First-principles data

According to rev-vdW-DF2, AlClF2 adsorbed on Al-terminated Al3Ti(110) has a minimum adsorbate–surface Al–Ti distance of 2.75 Å, a shortest bond from adsorbate Al to surface Al of 2.81 Å, a minimum adsorbate–surface F–Al distance of 1.91 Å, an Al–Cl bond distance in the adsorbate of 2.15 Å and an Al–F bond distance in the adsorbate of 1.84 Å.
According to PBEsol on HSE06 geometries, a missing gallium atom neighboring hydrogen in an interstitial position in gallium nitride (GaN) (charge +1, spin 3/2, about Cs symmetry, nucleus: Ga with 4 N at 1.93 to 1.95 Å, 1.95 Å from the atom with the most spin, mean of 2 alike) (remark: a state with opposed spins is lower; the ground state is unsure; the isotropic part lacks core polarization) has an isotropic hf interaction constant a of ⁶⁹Ga of -28.0 MHz and an axial hyperfine coupling constant b of ⁶⁹Ga (with A∥ = a + 2b) of 1.00 MHz.
According to DFT-r2SCAN, vacancy-mediated migration of titanium in nickel monosilicide (NiSi) (space group Pnma) (on Ni's site, paired with a vacancy of Ni, axes b < a < c) has a Q_Bader(Ti), lowest-energy state of 1.27 e, a Ti magnetic moment in the lowest-energy configuration of 0.0 Bohr magnetons, a relaxation volume in the lowest-energy state of 3.8 Å3, a minimum Ti-Si distance in the ground state of 2.42 Å and a minimum Ti-Ni distance in the ground state of 2.54 Å.
According to r²SCAN+rVV10, a Si dangling bond (backed by three Si, a centre of the Pb family) near the interface of SiO2 on Si0.75Ge0.25(110) strained to Si (0.9 Å into the Si0.75Ge0.25 from interface 1, total charge 0, reaction: Si• + HF → Si-F + H) (remark: one path at one site in one model; the released atom ends up bonded, not free; not checked against measurements) has an energy barrier from the initial state to the transition state of 1.03 eV, a reverse barrier of 1.17 eV and an energy of reaction (final minus initial state) of -0.14 eV.
At the rev-vdW-DF2 level, subsurface N interstitial at the Si-terminated TaSi2(10-12) surface (1.0 N atoms/nm², most stable site 2.15 to 4.3 Å deep) shows a maximum host-atom displacement Δr_max of 0.75 Å and an elastic energy of the host crystal of 0.98 eV.
According to r²SCAN with spin–orbit coupling + Boltzmann transport, B19 MoIr (space group Pmma) (remark: the same calculation in r2SCAN missed its lab check; the phonons aren't converged) has an electron-phonon resistivity at 373 K along [100] of 18.5 μΩ·cm, a b-axis phonon-limited resistivity at 373 K of 16.3 μΩ·cm, a phonon-limited electrical resistivity along c at 373 K of 17.2 μΩ·cm and a direction-averaged phonon-limited resistivity at 373 K of 17.3 μΩ·cm.
According to r²SCAN+rVV10, monoclinic Hf0.5Zr0.5O2, space group P21/c, with Ce substituted on 6.25% of the cation sublattice (clamped to the polar phase's (001) plane at +2% biaxial strain, in its own lowest orientation, one quasi-random Hf15Zr15Ce2O64 cell) (remark: not checked against measurements) has a smallest pseudocubic lattice constant of 5.162 Å, an intermediate pseudocubic lattice constant of 5.168 Å and a longest pseudocubic lattice parameter of 5.376 Å.
At the DFT-r2SCAN level, an O atom (bonded to 2 In and 2 Ga; to 2 In and 1 Ga without the defect; 2.98 Å from the defect) at interstitial H (charge -1; as a hydroxyl; nearest metals Ga at 2.5 Å, In at 2.7 Å, In at 3.0 Å, In at 3.0 Å and In at 3.3 Å) in amorphous In-Ga-Zn-O (In:Ga:Zn = 3:1:1) (remark: such values missed their lab check; a learned potential made the glass; it may ionize in a larger cell; metals trap two of the electrons, and in HSE06 such forms are almost never as stable as charge +1; includes a lasting rearrangement of the glass) shows a nuclear quadrupole coupling constant C_Q of ¹⁷O of 2.45 MHz and an EFG asymmetry parameter η of 0.48.
At the PBEsol on HSE06 geometries level, the model's only Al atom bonded to three N in the Al0.25Ga0.75N in a stack of SiO2/Al0.25Ga0.75N (polar faces) (remark: atoms' shifts narrowly missed their lab check; one small model of the interface; the frozen core made Al's shifts 12% off in test molecules) shows an initial-state Al 2p binding-energy shift (relative to the mean line inside the Al0.25Ga0.75N) of 0.49 eV.
According to HSE06 on r²SCAN geometries, a Ga atom (bonded to 4 O at 1.81 to 1.87 Å) in low-density a-InGaZnO4 (ρ = 5.24 g/cm³) (defect-free, quenched sample 8) (remark: such values missed their lab check; a learned potential made the glass) has a ⁷¹Ga NMR quadrupolar coupling parameter C_Q of 17.1 MHz.
At the DFT-r2SCAN level, a Zn atom (bonded to 4 O; 3.56 Å from the defect) at an O vacancy (charge +2; the missing O was bonded to 1 Ga and 2 Zn; nearest metals Zn at 1.9 Å, Ga at 2.4 Å, Zn at 2.5 Å, Ga at 2.8 Å and Zn at 3.6 Å) in amorphous In-Ga-Zn-O (In:Ga:Zn = 1:3:6) (remark: such values missed their lab check; a learned potential made the glass) shows a C_Q (e²qQ/h) of ⁶⁷Zn of 28.0 MHz and an EFG asymmetry parameter η of 0.19.
At the PBEsol ΔSCF on r²SCAN+rVV10 geometries level, a surface Hf atom (bonded to 6 O, and to Cl of the adsorbate; 1.6 Å below the adsorbate-free surface's top heavy atom; one of 2 alike) beside intact adsorbed HfCl4 on hydroxylated monoclinic HfO2(-111), with 2.3 terminal OH and 2.3 bridging OH per nm² (coverage 0.76 per nm²) (remark: its lab check passed, but had no case like this; partly dissociated, with a bond stretched by over 18%; its calibration, in a metal, may not carry over; at best metastable, as a reacted form is lower; a bond of the surface opens; less sure for a transition metal in a compound) shows a binding energy E_b of the hafnium 4f7/2 level with respect to the vacuum level of the surface without adsorbates (calibrated to one measured line) of 21.13 eV.
According to rev-vdW-DF2, CHCHCHCHCHO* → CHCHCHCHCO* + H* on Co(0001) (remark: this method missed its lab check) has an activation barrier relative to the adsorbed reactant of 0.27 eV.
According to optB88-vdW//rev-vdW-DF2, the reaction of adsorbed AlH(CH3)2F with adsorbed TiF3 to give adsorbed Al(CH3)2F and adsorbed TiHF3 on Al-terminated γ-TiAl(110) (remark: this method puts whole depositions too far uphill) has a reaction energy for separately adsorbed reactants and products of -0.49 eV.
At the PBE0-D3(BJ)//ωB97X-D3(BJ) level, the gas-phase ion-pair formation e⁻ + InCl2(NMe3) → InCl2⁻ + NMe3⁺ + e⁻ (remark: not checked against measurements) shows a thermodynamic threshold (T = 0 K) of 5.45 eV.
At the DD-PBE0 level, N on O's site in amorphous In-Zn oxide (In:Zn = 1:2) (at an O site originally bonded to Zn at 1.96 Å, Zn at 2.03 Å, In at 2.06 Å, In at 2.46 Å) (remark: a learned potential made the glass; not checked against measurements, and a related check on crystals missed; one site in one model) shows a (+1/-1) transition level below the conduction band of 0.86 eV and a (+1/-1) transition level above the valence band of 1.76 eV.
At the r²SCAN+rVV10 level, one CO2 molecule in non-crystalline Si4O5N2 (at one cell's bottleneck, in a ring of 8 Si, 3 N and 5 O atoms, centred 1.88 Å from the nearest atom of the undisturbed glass, closest contact C to O 2.39 Å) (remark: not checked against measurements; a learned potential made the glass; for the intact gas, which may also react with the glass) shows a bottleneck energy of the easiest permeation path through the glass, relative to the permeant in vacuum of 1.01 eV, a diffusion activation energy E_D (maximum along the most favourable pathway through the glass, measured from the most stable site) of 1.37 eV and a ΔZPE (permeation barrier) of 0.05 eV.
According to rev-vdW-DF2, single-atom O adsorbate on the Si termination of tetragonal MoSi2(112) has a minimum adsorbate–surface O–Si distance of 1.73 Å and a minimum adsorbate–surface O–Mo distance of 2.28 Å.
According to DFT-PBEsol, substitutional yttrium on the aluminum site in B2 ruthenium aluminide (remark: not checked against measurements) has a relaxation volume of 11.4 Å3, a biaxial strain coefficient of the formation energy, (001) plane, tensile strain positive of -164 meV/% and a slope of defect formation energy vs. axial tensile strain, uniaxial stress in the [100] direction of -56 meV/%.
At the r²SCAN+rVV10 level, CaTiO3 perovskite ((001) film clamped to the lattice of SrMoO3, space group Pmn21) (remark: not checked against measurements) shows a calculated bandgap energy of 3.30 eV.
According to r²SCAN + T-matrix and Boltzmann transport, Ta on Ga's site in zinc-blende GaAs (space group F-43m) (neutral, 2 unpaired electrons, 1e20 defects/cm³) (remark: this method missed its lab check; leaves out scattering by the defect's spin or reorientation) has an average inverse relaxation time for phonon-defect scattering at 0.5 THz of 0.053 ns⁻¹, an average inverse relaxation time for phonon-defect scattering at 1 THz of 1.1 ns⁻¹, an average inverse relaxation time for phonon-defect scattering at 1.5 THz of 13 ns⁻¹, an average inverse relaxation time for phonon-defect scattering at 2 THz of 76 ns⁻¹, an average inverse relaxation time for phonon-defect scattering at 3 THz of 34 ns⁻¹ and an average inverse relaxation time for phonon-defect scattering at 4 THz of 9.5 ns⁻¹.
At the PW6B95-D3(BJ)//ωB97X-D3(BJ) level, the gas-phase silylation NiCp2 + SiH4 → Ni(SiH3)Cp + CpH (remark: not checked against measurements) shows a heat of reaction ΔH at 298 K of 151.3 kJ mol⁻¹.
At the harmonic transition-state theory on r²SCAN+rVV10//rev-vdW-DF2 level, the Al(CH3)2Cl* fragmentation step giving Al(CH3)Cl* + CH3* on an IrAl(110) slab with an Al/Ir mixed termination (remark: the same calculation in rev-vdW-DF2 missed its lab check on barriers; only an estimate, as no saddle converged) shows a log₁₀ of the forward rate constant k_f (s⁻¹) at 200 °C of 11.7, a log₁₀ of the forward rate constant k_f (s⁻¹) at 300 °C of 12.1, a log₁₀ of the forward rate constant k_f (s⁻¹) at 400 °C of 12.4, a log₁₀(k_−1/s⁻¹), reverse step, per site with θ = 1 for each reacting adsorbate, T = 300 °C of 9.4 and a log10 γ at 300 °C, γ = reaction probability per gas-surface collision of 0.0.
At the DFT-r2SCAN level, a Zn atom (bonded to 4 O; 3.78 Å from the defect) at interstitial H (charge +1; as a hydroxyl; nearest metals Zn at 2.4 Å, Zn at 2.5 Å, In at 2.5 Å, Zn at 2.5 Å and Ga at 2.6 Å) in amorphous In-Ga-Zn-O (In:Ga:Zn = 5:1:6) (remark: not checked against measurements; a learned potential made the glass; without the cell's charged background, about 0.2 eV higher per unit of positive charge; with the core hole its sign may differ) shows an initial-state Zn 1s binding energy relative to the average for zinc in the defect-free film of 0.28 eV and an initial-state Zn 1s core-level shift (CLS) from the same atom's binding energy in the pristine structure of 0.05 eV.
At the r²SCAN-D4//ωB97X-D3(BJ) level, the SnI2⁺ (rearranged) + H + 2e⁻ channel in the electron ionization of gas-phase SnHI2 (remark: not checked against measurements) shows a thermodynamic threshold (T = 0 K) of 9.94 eV.
At the optB88-vdW//rev-vdW-DF2 level, the reaction H2* + I* → HI* + H* on Si-terminated TiSi(210) (axes b < c < a) (remark: the same calculation in rev-vdW-DF2 missed its lab check) shows an E_act vs. separately adsorbed reactants of 1.45 eV.
According to LAK on r²SCAN geometries, an H atom (neighbours In at 1.75 Å (which has 5 O); nearest O at 2.58 and 2.66 Å) at interstitial H (charge -1; as H on metal; nearest metals In at 1.8 Å, Ga at 2.6 Å, Zn at 2.7 Å, Zn at 2.7 Å and In at 2.7 Å) in amorphous In-Ga-Zn-O (In:Ga:Zn = 2:1:1) (remark: such values missed their lab check, which had only other elements; a learned potential made the glass; usually not the lowest form at this charge; includes a lasting rearrangement of the glass) has a C_Q(²H) of 0.057 MHz and an EFG asymmetry parameter η of 0.09.
According to harmonic transition-state theory on RPBE//rev-vdW-DF2, the IrF2* + H* → IrF* + HF* step on the (111) surface of Ir has a log10 of the forward rate constant in s⁻¹ at 200 °C, per site at unit coverages of 8.4, a log10 of the forward rate constant in s⁻¹ at 300 °C, per site at unit coverages of 9.1, a log10 of the forward rate constant in s⁻¹ at 400 °C, per site at unit coverages of 9.5 and a log₁₀(k_−1/s⁻¹), reverse step, per site with θ = 1 for each reacting adsorbate, T = 300 °C of 4.5.
At the ωB97M-V/SMD//B3LYP-D4 level, SiF-Si bond cleavage on model Si(100) (under the dimer of a Si9 cage, H caps, etchant: HF2⁻, solvent: water) (3 further explicit waters, etchant at 1 mol/L, associative path) (remark: this method missed its lab check; in ωB97M-V/SMD it lies below a neighboring minimum, so is no barrier from that side) shows a relative Gibbs energy of TS4 (2 H transfers, 25 °C, separated reactants taken as zero) of 40.9 kJ mol⁻¹.
At the DLPNO-CCSD(T)/CBS//B3LYP-D4 plus ωB97M-V/SMD solvation level, HBr attack on a Ga(OH)2(H2O)-AsH2 cluster representing GaAs with Ga–As bond rupture in aqueous medium (3 further explicit waters, etchant at 1 mol/L, its parts already together, a path on which the metal first binds the new group) (remark: this method missed its lab check; includes the metal's uptake of water; the metal may hold too few waters) shows a ΔG_RC relative to isolated reactants (T = 25 °C) of -25.7 kJ mol⁻¹, a relative Gibbs energy of TS1 (Ga-Br formation, 25 °C, separated reactants taken as zero) of -8.5 kJ mol⁻¹, a Gibbs free energy of the first intermediate (bond intact, new non-water ligand on the metal) relative to the separated reactants at 25 °C of -46.3 kJ mol⁻¹, a ΔG of TS2 vs. separated reactants (H transfer, 25 °C) of 38.5 kJ mol⁻¹, a G(INT2) − G(separated reactants) at 25 °C (bond intact, new non-aqua ligand on the metal) of -6.9 kJ mol⁻¹ and a free energy of the product complex with respect to the isolated reactants at 25 °C of -28.5 kJ mol⁻¹.
At the DFT-r2SCAN level, substitutional F at the O site in amorphous Ga2O3 (at an O site originally bonded to Ga at 1.84 Å, Ga at 1.84 Å, Ga at 1.91 Å, Fermi level at the conduction band minimum, against ½F2 and ½O2) (remark: a learned potential made the glass; not checked against measurements; one site in one model; may include the glass's own relaxation) shows a defect formation energy E^f[X^q] for q = +1 of 0.92 eV.
According to DFT-r2SCAN, an O atom (bonded to 1 Ga and 2 Zn; 3.35 Å from the defect) at an O vacancy holding one H (charge -1; as H on metal; the missing O was bonded to 1 In, 1 Ga and 2 Zn; nearest metals Zn at 1.9 Å, Zn at 1.9 Å, In at 2.5 Å, Ga at 2.9 Å and In at 3.4 Å) in amorphous In-Ga-Zn-O (In:Ga:Zn = 1:1:2) (remark: not checked against measurements; a learned potential made the glass; it may ionize in a larger cell; metals trap two of the electrons, and in HSE06 such forms are almost never as stable as charge +1; includes a lasting rearrangement of the glass; without the cell's charged background, about 0.2 eV higher per unit of positive charge; with the core hole its sign may differ) has an initial-state O 1s binding energy relative to the average for oxygen in the defect-free film of 0.23 eV and an initial-state O 1s core-level shift (CLS) from the same atom's binding energy in the pristine structure of 0.05 eV.